Relaxed structures from a DFT study of an adatom of Cl on free-standing monolayer MoS2 (2H) under 4% biaxial tension

They can include metastable forms and reference structures, such as a clean host or a free molecule. Learned potentials proposed many of the starting structures, and made any amorphous part.

A slab (ClMo36S72, charge +2, net moment 1 μB), relaxed in r2SCAN+rVV10:
109
Lattice="19.7951 0 0 -9.8976 17.1431 0 0 0 19" pbc="T T F"
S -0.017 1.921 7.049
S 8.225 16.195 7.05
S 3.316 1.92 7.051
S 6.606 1.908 7.058
S 9.899 1.906 7.053
S 13.193 1.907 7.051
S 16.487 1.909 7.055
S -1.656 4.768 7.051
S 1.65 4.758 7.056
S 4.955 4.767 7.052
S 8.251 4.762 7.053
S 11.547 4.761 7.053
S 14.842 4.763 7.051
S -3.302 7.618 7.053
S -0.002 7.618 7.053
S 3.3 7.617 7.053
S 6.6 7.617 7.053
S 9.899 7.615 7.053
S 13.195 7.615 7.054
S -4.947 10.468 7.055
S -1.652 10.476 7.055
S 1.649 10.476 7.055
S 4.95 10.475 7.053
S 8.246 10.467 7.053
S 11.547 10.466 7.059
S -6.593 13.31 7.054
S -3.303 13.334 7.06
S -0.002 13.334 7.055
S 3.299 13.334 7.053
S 6.601 13.334 7.057
S 9.892 13.31 7.052
S -8.248 16.189 7.126
S -4.927 16.196 7.053
S -1.642 16.191 7.054
S 1.649 16.192 7.053
S 4.94 16.192 7.051
Mo 3.366 0.038 8.581
Mo 6.615 0 8.576
Mo 9.901 0.003 8.571
Mo 13.192 0.003 8.569
Mo 16.478 0 8.573
Mo 19.727 0.038 8.579
Mo -1.659 2.871 8.572
Mo 1.649 2.853 8.573
Mo 4.958 2.871 8.575
Mo 8.255 2.861 8.572
Mo 11.547 2.858 8.569
Mo 14.838 2.861 8.569
Mo -0.004 5.714 8.57
Mo 3.302 5.714 8.57
Mo 6.603 5.715 8.57
Mo 9.899 5.713 8.57
Mo 13.195 5.713 8.57
Mo 16.491 5.715 8.569
Mo -1.652 8.57 8.57
Mo 1.649 8.569 8.569
Mo 4.95 8.57 8.57
Mo 8.249 8.566 8.571
Mo 11.547 8.562 8.573
Mo 14.845 8.566 8.572
Mo -6.591 11.413 8.577
Mo -3.301 11.425 8.573
Mo -0.002 11.429 8.57
Mo 3.3 11.429 8.569
Mo 6.6 11.425 8.571
Mo 9.889 11.413 8.576
Mo 11.546 14.207 8.582
Mo -4.952 14.287 8.575
Mo -1.648 14.288 8.573
Mo 1.649 14.287 8.57
Mo 4.946 14.288 8.57
Mo 8.25 14.287 8.573
S -8.251 16.191 9.941
S -0.021 1.929 10.094
S 3.318 1.929 10.096
S 6.611 1.912 10.091
S 9.902 1.907 10.088
S 13.193 1.907 10.086
S 16.482 1.912 10.087
S -1.657 4.772 10.089
S 1.649 4.761 10.085
S 4.955 4.772 10.09
S 8.252 4.763 10.088
S 11.547 4.761 10.087
S 14.842 4.763 10.087
S -3.301 7.617 10.087
S -0.001 7.618 10.086
S 3.299 7.618 10.086
S 6.599 7.617 10.087
S 9.897 7.613 10.089
S 13.196 7.613 10.089
S -4.943 10.464 10.093
S -1.65 10.475 10.088
S 1.65 10.475 10.085
S 4.949 10.475 10.086
S 8.241 10.464 10.091
S 11.546 10.46 10.092
S -6.588 13.304 10.098
S -3.3 13.333 10.089
S 0.001 13.333 10.087
S 3.299 13.333 10.086
S 6.598 13.333 10.086
S 9.885 13.304 10.097
S -4.919 16.195 10.098
S -1.637 16.191 10.092
S 1.65 16.192 10.086
S 4.936 16.191 10.089
S 8.216 16.196 10.094
Cl -8.257 16.195 11.951

A slab (ClMo36S72, charge +1), relaxed in r2SCAN+rVV10:
109
Lattice="19.7951 0 0 -9.8976 17.1431 0 0 0 19" pbc="T T F"
S -0.016 1.922 7.047
S 3.316 1.921 7.048
S 9.901 1.907 7.048
S 13.193 1.907 7.047
S -1.655 4.769 7.048
S 4.955 4.769 7.049
S 8.252 4.762 7.048
S 11.547 4.761 7.048
S 14.842 4.763 7.047
S -3.3 7.618 7.048
S -0.001 7.619 7.048
S 3.3 7.619 7.048
S 6.599 7.618 7.048
S 9.899 7.614 7.048
S 13.196 7.614 7.048
S -1.65 10.475 7.049
S 1.649 10.476 7.049
S 4.949 10.475 7.048
S 8.244 10.466 7.049
S -6.591 13.31 7.049
S 0 13.333 7.049
S 3.299 13.333 7.048
S 9.891 13.31 7.048
S -4.925 16.195 7.049
S -1.64 16.191 7.05
S 1.649 16.191 7.048
S 4.939 16.191 7.048
S 8.225 16.195 7.047
S 6.608 1.909 7.054
S 16.487 1.909 7.053
S 1.65 4.761 7.053
S -4.945 10.467 7.05
S 11.548 10.465 7.055
S -3.3 13.333 7.055
S 6.599 13.333 7.053
S -8.247 16.19 7.114
Mo 3.365 0.037 8.577
Mo 6.616 -0.001 8.573
Mo 9.902 0.002 8.568
Mo 13.192 0.002 8.567
Mo 16.478 -0.001 8.571
Mo 19.73 0.037 8.576
Mo -1.658 2.872 8.571
Mo 1.65 2.856 8.571
Mo 4.958 2.872 8.572
Mo 8.256 2.861 8.569
Mo 11.547 2.858 8.567
Mo 14.839 2.861 8.568
Mo -0.003 5.716 8.568
Mo 3.303 5.716 8.569
Mo 6.603 5.716 8.568
Mo 9.899 5.713 8.568
Mo 13.196 5.713 8.568
Mo 16.491 5.716 8.567
Mo -1.65 8.57 8.568
Mo 1.65 8.57 8.567
Mo 4.949 8.57 8.567
Mo 8.248 8.565 8.568
Mo 11.547 8.562 8.57
Mo 14.846 8.565 8.568
Mo -6.589 11.413 8.573
Mo -3.299 11.424 8.57
Mo 0 11.428 8.568
Mo 3.3 11.428 8.567
Mo 6.598 11.424 8.569
Mo 9.889 11.412 8.573
Mo 11.547 14.21 8.577
Mo -4.949 14.285 8.572
Mo -1.646 14.287 8.57
Mo 1.65 14.286 8.567
Mo 4.945 14.287 8.568
Mo 8.249 14.285 8.571
S -8.248 16.19 9.93
S -0.02 1.929 10.092
S 3.319 1.93 10.093
S 6.612 1.912 10.089
S 9.903 1.907 10.088
S 13.192 1.907 10.087
S 16.482 1.912 10.087
S -1.656 4.774 10.089
S 1.65 4.764 10.086
S 4.956 4.774 10.089
S 8.253 4.764 10.088
S 11.547 4.761 10.087
S 14.842 4.764 10.087
S -3.3 7.618 10.087
S 0 7.62 10.087
S 3.3 7.62 10.087
S 6.599 7.618 10.087
S 9.898 7.613 10.088
S 13.197 7.613 10.088
S -4.941 10.463 10.091
S -1.648 10.474 10.088
S 1.65 10.475 10.085
S 4.948 10.474 10.087
S 8.24 10.463 10.09
S 11.547 10.46 10.089
S -6.586 13.303 10.094
S -3.297 13.331 10.087
S 0.002 13.332 10.087
S 3.298 13.332 10.087
S 6.596 13.331 10.086
S 9.885 13.303 10.093
S -4.917 16.194 10.094
S -1.635 16.19 10.09
S 1.65 16.191 10.087
S 4.934 16.19 10.088
S 8.216 16.194 10.092
Cl -8.249 16.19 11.953

A slab (ClMo36S72, net moment 1 μB), relaxed in r2SCAN+rVV10:
109
Lattice="19.7951 0 0 -9.8976 17.1431 0 0 0 19" pbc="T T F"
S -0.002 1.91 6.808
S 3.301 1.911 6.807
S 6.599 1.907 6.81
S 9.898 1.906 6.809
S 13.197 1.906 6.81
S 16.496 1.907 6.812
S -1.65 4.765 6.81
S 1.65 4.763 6.81
S 4.949 4.765 6.809
S 8.248 4.763 6.808
S 11.547 4.763 6.808
S 14.846 4.764 6.809
S -3.299 7.621 6.808
S 0 7.621 6.809
S 3.299 7.621 6.808
S 6.598 7.62 6.808
S 9.897 7.62 6.807
S 13.197 7.62 6.807
S -4.947 10.477 6.808
S -1.65 10.479 6.809
S 1.649 10.478 6.809
S 4.948 10.478 6.809
S 8.246 10.477 6.808
S 11.546 10.477 6.808
S -6.596 13.332 6.807
S -3.299 13.336 6.811
S 0 13.335 6.81
S 3.299 13.336 6.81
S 6.598 13.336 6.811
S 9.895 13.332 6.808
S -8.249 16.192 6.807
S -4.944 16.192 6.807
S -1.647 16.192 6.81
S 1.65 16.192 6.81
S 4.947 16.192 6.811
S 8.242 16.193 6.809
Mo 3.311 0.008 8.324
Mo 6.601 0 8.327
Mo 9.898 0.002 8.328
Mo 13.196 0.002 8.328
Mo 16.493 0.001 8.329
Mo 19.783 0.008 8.326
Mo -1.65 2.863 8.329
Mo 1.65 2.858 8.328
Mo 4.949 2.862 8.327
Mo 8.249 2.859 8.327
Mo 11.547 2.859 8.327
Mo 14.846 2.86 8.328
Mo -3.299 5.717 8.327
Mo 0 5.717 8.327
Mo 3.3 5.716 8.327
Mo 6.599 5.716 8.326
Mo 9.898 5.716 8.326
Mo 13.197 5.716 8.326
Mo -4.949 8.573 8.326
Mo -1.65 8.574 8.327
Mo 1.649 8.573 8.327
Mo 4.948 8.573 8.326
Mo 8.247 8.572 8.325
Mo 11.547 8.572 8.325
Mo -6.596 11.428 8.326
Mo -3.299 11.43 8.327
Mo 0 11.431 8.327
Mo 3.299 11.43 8.327
Mo 6.598 11.43 8.327
Mo 9.895 11.428 8.326
Mo -4.95 14.288 8.328
Mo -1.649 14.287 8.328
Mo 1.649 14.287 8.328
Mo 4.947 14.288 8.328
Mo 8.248 14.288 8.329
Mo 11.548 14.275 8.326
S -0.003 1.911 9.848
S 3.303 1.91 9.847
S 6.599 1.907 9.845
S 9.898 1.907 9.845
S 13.196 1.907 9.846
S 16.495 1.908 9.846
S -1.65 4.767 9.846
S 1.65 4.764 9.845
S 4.95 4.766 9.845
S 8.248 4.764 9.844
S 11.547 4.764 9.844
S 14.846 4.765 9.845
S -3.299 7.622 9.844
S 0 7.622 9.845
S 3.299 7.621 9.845
S 6.598 7.621 9.844
S 9.897 7.62 9.843
S 13.196 7.621 9.844
S -4.948 10.476 9.845
S -1.65 10.478 9.845
S 1.649 10.478 9.845
S 4.948 10.477 9.845
S 8.246 10.475 9.845
S 11.547 10.475 9.844
S -6.596 13.329 9.846
S -3.299 13.336 9.846
S 0 13.335 9.846
S 3.298 13.334 9.846
S 6.598 13.334 9.846
S 9.895 13.33 9.847
S -8.244 16.192 9.79
S -4.944 16.193 9.847
S -1.648 16.192 9.846
S 1.649 16.192 9.846
S 4.946 16.192 9.847
S 8.242 16.193 9.849
Cl -8.085 16.125 12.193

A slab (ClMo36S72, net moment 1 μB), relaxed in r2SCAN+rVV10:
109
Lattice="19.7951 0 0 -9.8976 17.1431 0 0 0 19" pbc="T T F"
S -0.016 1.929 7.059
S 3.315 1.928 7.059
S 6.611 1.908 7.063
S 9.902 1.906 7.057
S 13.193 1.906 7.057
S 16.484 1.908 7.063
S -1.657 4.771 7.059
S 1.65 4.767 7.062
S 4.956 4.771 7.06
S 8.252 4.764 7.056
S 11.547 4.761 7.056
S 14.843 4.764 7.056
S -3.3 7.618 7.056
S 0.001 7.621 7.057
S 3.299 7.622 7.057
S 6.599 7.618 7.056
S 9.899 7.614 7.056
S 13.196 7.614 7.056
S -4.942 10.466 7.056
S -1.648 10.474 7.056
S 1.65 10.476 7.056
S 4.947 10.475 7.056
S 8.241 10.465 7.057
S 11.548 10.464 7.063
S -6.588 13.306 7.054
S -3.296 13.33 7.062
S 0.002 13.332 7.057
S 3.298 13.332 7.057
S 6.596 13.33 7.063
S 9.887 13.307 7.055
S -8.248 16.189 7.131
S -4.918 16.194 7.058
S -1.636 16.189 7.056
S 1.65 16.188 7.056
S 4.935 16.19 7.057
S 8.217 16.193 7.058
Mo 3.377 0.042 8.582
Mo 9.905 0 8.574
Mo 13.189 0 8.574
Mo 16.47 -0.002 8.578
Mo 19.717 0.042 8.581
Mo 1.65 2.867 8.578
Mo 4.963 2.872 8.579
Mo 8.257 2.862 8.575
Mo 11.547 2.859 8.573
Mo 14.838 2.862 8.575
Mo 18.132 2.873 8.579
Mo -0.002 5.721 8.575
Mo 3.301 5.721 8.575
Mo 6.604 5.719 8.574
Mo 9.899 5.713 8.573
Mo 13.195 5.713 8.573
Mo 16.49 5.719 8.574
Mo -1.649 8.572 8.573
Mo 1.65 8.573 8.573
Mo 4.949 8.572 8.574
Mo 8.248 8.565 8.574
Mo 11.547 8.561 8.574
Mo 14.846 8.566 8.573
Mo -6.586 11.41 8.577
Mo -3.295 11.421 8.574
Mo 0.001 11.427 8.573
Mo 3.299 11.427 8.573
Mo 6.594 11.421 8.575
Mo 9.886 11.41 8.578
Mo 11.547 14.194 8.581
Mo -4.947 14.281 8.577
Mo -1.643 14.286 8.574
Mo 1.65 14.285 8.574
Mo 4.942 14.286 8.575
Mo 8.246 14.28 8.578
Mo -3.272 17.141 8.578
S -8.249 16.19 9.911
S -0.019 1.934 10.094
S 3.319 1.935 10.095
S 6.616 1.91 10.092
S 9.904 1.906 10.091
S 13.191 1.906 10.091
S 16.48 1.91 10.092
S -1.658 4.776 10.092
S 1.65 4.77 10.091
S 4.957 4.776 10.092
S 8.253 4.765 10.091
S 11.547 4.761 10.09
S 14.842 4.765 10.091
S -3.3 7.619 10.09
S 0 7.623 10.091
S 3.299 7.623 10.091
S 6.599 7.619 10.091
S 9.898 7.613 10.091
S 13.196 7.613 10.091
S -4.938 10.462 10.093
S -1.647 10.474 10.091
S 1.65 10.476 10.09
S 4.946 10.474 10.092
S 8.238 10.462 10.093
S 11.548 10.458 10.09
S -6.584 13.3 10.097
S -3.294 13.328 10.089
S 0.003 13.331 10.09
S 3.296 13.331 10.091
S 6.593 13.328 10.09
S 9.884 13.3 10.097
S -4.91 16.192 10.094
S -1.631 16.188 10.094
S 1.65 16.188 10.092
S 4.931 16.189 10.094
S 8.21 16.193 10.094
Cl -8.253 16.186 11.946

A slab (ClMo36S72, charge +1), relaxed in HSE06:
109
Lattice="19.6581 0 0 -9.829 17.0244 0 0 0 19" pbc="T T F"
S -0.017 1.908 7.06
S 3.294 1.908 7.059
S 6.563 1.897 7.063
S 9.833 1.894 7.059
S 13.102 1.895 7.059
S 16.372 1.898 7.064
S -1.644 4.739 7.059
S 1.639 4.728 7.064
S 4.921 4.738 7.058
S 8.196 4.731 7.059
S 11.468 4.729 7.06
S 14.74 4.731 7.059
S -3.276 7.567 7.059
S 0 7.568 7.06
S 3.277 7.567 7.059
S 6.553 7.566 7.059
S 9.83 7.561 7.059
S 13.105 7.562 7.059
S -4.91 10.395 7.059
S -1.638 10.404 7.06
S 1.638 10.404 7.061
S 4.914 10.403 7.059
S 8.186 10.393 7.058
S 11.467 10.392 7.063
S -6.548 13.218 7.058
S -3.277 13.242 7.063
S 0.001 13.241 7.059
S 3.275 13.241 7.06
S 6.552 13.241 7.064
S 9.822 13.217 7.059
S -8.191 16.077 7.135
S -4.892 16.085 7.058
S -1.627 16.079 7.059
S 1.638 16.079 7.059
S 4.904 16.079 7.059
S 8.167 16.085 7.06
Mo 3.342 0.038 8.582
Mo 6.571 -0.001 8.573
Mo 9.834 0.002 8.571
Mo 13.101 0.003 8.571
Mo 16.363 0 8.574
Mo 19.592 0.038 8.583
Mo 1.639 2.836 8.574
Mo 8.199 2.842 8.571
Mo 11.468 2.839 8.571
Mo 14.736 2.842 8.572
Mo -1.647 2.855 8.574
Mo 4.924 2.854 8.573
Mo -0.003 5.678 8.571
Mo 3.281 5.678 8.571
Mo 6.558 5.677 8.57
Mo 9.83 5.674 8.571
Mo 13.105 5.675 8.571
Mo 16.378 5.678 8.571
Mo -1.638 8.513 8.571
Mo 1.638 8.512 8.57
Mo 4.915 8.512 8.57
Mo 8.191 8.506 8.57
Mo 11.467 8.503 8.571
Mo 14.744 8.508 8.571
Mo -6.543 11.334 8.574
Mo -3.276 11.346 8.571
Mo 3.277 11.35 8.57
Mo 6.552 11.344 8.571
Mo 9.818 11.333 8.574
Mo -0.001 11.35 8.571
Mo 11.466 14.109 8.582
Mo -4.917 14.188 8.572
Mo -1.634 14.189 8.571
Mo 1.638 14.187 8.571
Mo 4.91 14.188 8.571
Mo 8.191 14.187 8.574
S -8.19 16.077 9.94
S -0.021 1.922 10.088
S 3.299 1.921 10.088
S 6.567 1.899 10.082
S 9.834 1.894 10.083
S 13.101 1.894 10.083
S 16.368 1.9 10.083
S -1.645 4.743 10.084
S 1.639 4.732 10.08
S 4.922 4.742 10.083
S 8.196 4.732 10.082
S 11.468 4.729 10.082
S 14.74 4.732 10.083
S -3.277 7.567 10.082
S 0 7.568 10.082
S 3.277 7.568 10.082
S 6.553 7.566 10.081
S 9.829 7.561 10.082
S 13.106 7.562 10.083
S -4.907 10.392 10.084
S -1.638 10.404 10.082
S 1.638 10.404 10.081
S 4.913 10.402 10.082
S 8.182 10.39 10.084
S 11.467 10.387 10.082
S -6.538 13.208 10.088
S -3.275 13.241 10.079
S 0.001 13.241 10.082
S 3.275 13.24 10.082
S 6.55 13.239 10.08
S 9.813 13.207 10.088
S -4.879 16.082 10.087
S -1.623 16.078 10.083
S 1.638 16.079 10.082
S 4.899 16.078 10.084
S 8.153 16.081 10.088
Cl -8.193 16.079 11.942

A slab (ClMo36S72, net moment 1 μB), relaxed in HSE06:
109
Lattice="19.6581 0 0 -9.829 17.0244 0 0 0 19" pbc="T T F"
S -0.001 1.893 6.791
S 3.28 1.893 6.791
S 6.555 1.891 6.791
S 9.831 1.891 6.79
S 13.106 1.891 6.789
S 16.382 1.891 6.791
S -1.637 4.73 6.79
S 1.64 4.728 6.792
S 4.916 4.73 6.79
S 8.192 4.729 6.79
S 11.468 4.728 6.79
S 14.744 4.729 6.79
S -3.275 7.566 6.79
S 0.002 7.566 6.791
S 3.278 7.566 6.791
S 6.554 7.566 6.79
S 9.83 7.565 6.79
S 13.107 7.566 6.79
S -4.912 10.402 6.791
S -1.637 10.403 6.791
S 1.64 10.403 6.791
S 4.916 10.403 6.791
S 8.191 10.402 6.79
S 11.469 10.403 6.792
S -6.55 13.237 6.791
S -3.275 13.241 6.792
S 0.001 13.24 6.791
S 3.278 13.24 6.79
S 6.555 13.241 6.792
S 9.83 13.237 6.791
S -8.189 16.078 6.8
S -4.91 16.079 6.791
S -1.635 16.077 6.79
S 1.639 16.077 6.79
S 4.914 16.077 6.79
S 8.189 16.079 6.791
Mo 3.29 0.006 8.304
Mo 9.831 -0.001 8.3
Mo 13.106 -0.001 8.299
Mo 16.38 -0.002 8.3
Mo 19.648 0.006 8.304
Mo -1.638 2.84 8.3
Mo 1.64 2.836 8.302
Mo 4.917 2.84 8.301
Mo 8.193 2.837 8.3
Mo 11.468 2.837 8.299
Mo 14.744 2.837 8.299
Mo -3.276 5.675 8.3
Mo 0.001 5.675 8.3
Mo 3.278 5.675 8.301
Mo 6.554 5.675 8.3
Mo 9.83 5.674 8.3
Mo 13.107 5.674 8.299
Mo -4.913 8.511 8.3
Mo -1.637 8.512 8.3
Mo 1.64 8.512 8.3
Mo 4.916 8.512 8.3
Mo 8.192 8.511 8.3
Mo 11.469 8.511 8.3
Mo -6.549 11.347 8.301
Mo -3.275 11.348 8.301
Mo 0.001 11.349 8.301
Mo 3.278 11.349 8.3
Mo 6.554 11.348 8.301
Mo 9.828 11.347 8.301
Mo -4.913 14.187 8.302
Mo -1.636 14.186 8.301
Mo 1.64 14.186 8.3
Mo 4.915 14.186 8.3
Mo 8.193 14.187 8.302
Mo 11.469 14.173 8.304
Mo -3.272 17.023 8.301
S -0.003 1.899 9.813
S 3.282 1.899 9.813
S 6.556 1.892 9.81
S 9.831 1.891 9.809
S 13.106 1.891 9.809
S 16.381 1.892 9.809
S -1.638 4.731 9.81
S 1.639 4.729 9.81
S 4.917 4.731 9.811
S 8.193 4.729 9.81
S 11.469 4.728 9.809
S 14.744 4.729 9.809
S -3.275 7.566 9.81
S 0.001 7.566 9.81
S 3.278 7.566 9.81
S 6.554 7.566 9.81
S 9.83 7.565 9.81
S 13.107 7.565 9.81
S -4.911 10.401 9.811
S -1.636 10.403 9.811
S 1.64 10.403 9.81
S 4.916 10.403 9.81
S 8.19 10.401 9.811
S 11.469 10.401 9.81
S -6.547 13.233 9.814
S -3.274 13.24 9.811
S 0.002 13.24 9.81
S 3.277 13.24 9.81
S 6.553 13.24 9.81
S 9.826 13.233 9.813
S -8.189 16.078 9.773
S -4.904 16.078 9.814
S -1.634 16.078 9.811
S 1.64 16.078 9.81
S 4.913 16.078 9.81
S 8.183 16.078 9.813
Cl -8.155 16.065 12.211

A slab (ClMo36S72, charge -1), relaxed in r2SCAN+rVV10:
109
Lattice="19.7951 0 0 -9.8976 17.1431 0 0 0 19" pbc="T T F"
S -0.01 1.9 6.81
S 3.297 1.899 6.808
S 6.599 1.901 6.813
S 9.9 1.901 6.817
S 13.199 1.898 6.816
S 16.503 1.9 6.815
S -1.651 4.757 6.824
S 1.642 4.764 6.811
S 4.946 4.76 6.811
S 8.249 4.76 6.815
S 11.551 4.76 6.818
S 14.852 4.763 6.817
S -3.297 7.616 6.822
S -0.003 7.617 6.82
S 3.296 7.621 6.814
S 6.597 7.62 6.814
S 9.9 7.619 6.816
S 13.201 7.619 6.818
S -4.946 10.475 6.818
S -1.649 10.475 6.819
S 1.648 10.477 6.818
S 4.946 10.479 6.815
S 8.248 10.479 6.813
S 11.55 10.477 6.814
S -6.598 13.335 6.816
S -3.298 13.332 6.817
S 0.001 13.333 6.819
S 3.299 13.336 6.82
S 6.593 13.338 6.812
S 9.901 13.338 6.81
S -8.253 16.193 6.817
S -4.951 16.189 6.816
S -1.648 16.188 6.817
S 1.652 16.189 6.821
S 4.952 16.193 6.823
S 8.246 16.201 6.811
Mo 3.296 -0.001 8.332
Mo 13.2 -0.001 8.339
Mo 16.504 0.004 8.342
Mo 19.786 0.005 8.338
Mo 18.147 2.846 8.343
Mo 1.641 2.851 8.315
Mo 4.947 2.854 8.326
Mo 8.248 2.854 8.332
Mo 11.549 2.854 8.334
Mo 14.854 2.852 8.323
Mo -3.297 5.711 8.34
Mo -0.002 5.712 8.337
Mo 3.296 5.713 8.328
Mo 6.597 5.713 8.329
Mo 9.899 5.713 8.333
Mo 13.2 5.713 8.335
Mo -4.947 8.571 8.337
Mo -1.649 8.571 8.338
Mo 1.647 8.571 8.335
Mo 4.947 8.572 8.332
Mo 8.248 8.573 8.33
Mo 11.549 8.572 8.333
Mo -6.597 11.43 8.333
Mo -3.298 11.429 8.336
Mo -0.001 11.429 8.336
Mo 3.298 11.43 8.335
Mo 6.597 11.432 8.329
Mo 9.898 11.432 8.328
Mo -8.249 14.289 8.333
Mo -4.948 14.285 8.333
Mo -1.65 14.284 8.335
Mo 1.649 14.285 8.337
Mo 4.949 14.288 8.337
Mo 8.248 14.295 8.318
Mo -3.3 17.141 8.332
Mo 0.001 17.141 8.336
S 3.29 1.905 9.845
S 6.594 1.903 9.848
S 1.647 4.752 9.847
S 4.945 4.759 9.844
S 8.247 4.761 9.848
S 3.298 7.616 9.849
S 6.597 7.619 9.847
S 9.898 7.62 9.849
S 4.95 10.478 9.85
S 8.248 10.481 9.846
S 11.546 10.48 9.849
S 6.604 13.34 9.848
S 9.893 13.341 9.846
S -4.952 16.191 9.85
S -0.008 1.898 9.868
S 9.899 1.903 9.852
S 13.206 1.904 9.853
S 16.506 1.898 9.871
S -1.648 4.754 9.86
S 11.55 4.759 9.851
S 14.851 4.753 9.854
S -3.298 7.617 9.856
S 0 7.617 9.854
S 13.198 7.618 9.853
S -4.949 10.477 9.853
S -1.65 10.477 9.854
S 1.649 10.476 9.853
S -6.6 13.336 9.85
S -3.3 13.334 9.853
S -0.001 13.333 9.854
S 3.3 13.334 9.854
S -8.254 16.194 9.854
S -1.651 16.19 9.852
S 1.651 16.19 9.855
S 4.955 16.193 9.859
S 8.249 16.2 9.866
Cl 18.166 0.959 12.192

A slab (ClMo36S72, charge -1), relaxed in r2SCAN+rVV10:
109
Lattice="19.7951 0 0 -9.8976 17.1431 0 0 0 19" pbc="T T F"
S 0 1.904 6.735
S 3.293 1.9 6.745
S 6.597 1.9 6.748
S 13.199 1.901 6.748
S 16.503 1.901 6.746
S -1.648 4.76 6.746
S 1.647 4.759 6.746
S 4.946 4.761 6.745
S 8.247 4.76 6.748
S 11.549 4.76 6.749
S 14.85 4.762 6.747
S -3.297 7.62 6.749
S 0 7.62 6.748
S 3.297 7.619 6.748
S 6.596 7.62 6.747
S 9.898 7.62 6.748
S 13.199 7.62 6.749
S 4.947 10.478 6.749
S 8.247 10.479 6.747
S 11.549 10.479 6.748
S 6.6 13.336 6.748
S 9.898 13.341 6.749
S -8.248 16.188 6.734
S -4.951 16.188 6.749
S 4.951 16.188 6.747
S 8.248 16.189 6.732
S 9.898 1.901 6.751
S -4.947 10.478 6.751
S -1.649 10.477 6.752
S 1.648 10.477 6.751
S -6.599 13.336 6.75
S -3.298 13.333 6.752
S 0 13.333 6.753
S 3.298 13.333 6.751
S -1.65 16.188 6.753
S 1.651 16.188 6.752
Mo -1.64 2.852 8.261
Mo 1.64 2.851 8.26
Mo 4.946 2.855 8.26
Mo 8.247 2.854 8.266
Mo 11.55 2.854 8.266
Mo 14.85 2.855 8.261
Mo -3.296 5.713 8.265
Mo 0 5.713 8.264
Mo 3.297 5.712 8.263
Mo 6.596 5.713 8.263
Mo 9.898 5.714 8.265
Mo 13.2 5.714 8.265
Mo -4.947 8.572 8.267
Mo -1.648 8.572 8.267
Mo 1.649 8.571 8.266
Mo 4.947 8.572 8.265
Mo 8.247 8.573 8.264
Mo 11.548 8.573 8.265
Mo -6.599 11.431 8.267
Mo -3.298 11.429 8.27
Mo 0 11.428 8.27
Mo 3.298 11.429 8.268
Mo 6.599 11.431 8.265
Mo 9.897 11.432 8.262
Mo -8.247 14.298 8.264
Mo -4.949 14.285 8.268
Mo -1.649 14.284 8.271
Mo 1.65 14.284 8.27
Mo 4.95 14.286 8.266
Mo 8.247 14.299 8.262
Mo -6.608 17.135 8.26
Mo -3.301 17.141 8.267
Mo 0.001 17.14 8.269
Mo 3.303 17.141 8.266
Mo 6.61 17.135 8.258
Mo 9.897 17.14 8.253
S 0 1.884 9.788
S 3.291 1.899 9.781
S 6.593 1.904 9.782
S 9.898 1.904 9.784
S 13.203 1.903 9.782
S 16.505 1.898 9.781
S -1.645 4.756 9.783
S 1.646 4.756 9.781
S 4.945 4.758 9.78
S 8.246 4.761 9.781
S 11.549 4.761 9.782
S 14.851 4.758 9.781
S -3.297 7.617 9.784
S 0.001 7.617 9.783
S 3.298 7.617 9.782
S 6.597 7.619 9.781
S 9.897 7.62 9.781
S 13.198 7.619 9.783
S -4.949 10.478 9.786
S -1.649 10.475 9.787
S 1.65 10.475 9.785
S 4.949 10.477 9.784
S 8.249 10.48 9.782
S 11.545 10.48 9.783
S -6.601 13.339 9.787
S -3.3 13.334 9.788
S 0.001 13.332 9.788
S 3.302 13.333 9.786
S 6.601 13.34 9.785
S 9.897 13.343 9.785
S -8.266 16.2 9.791
S -4.957 16.189 9.785
S -1.652 16.19 9.787
S 1.653 16.19 9.786
S 4.958 16.189 9.784
S 8.266 16.2 9.792
Cl 9.86 17.002 12.268
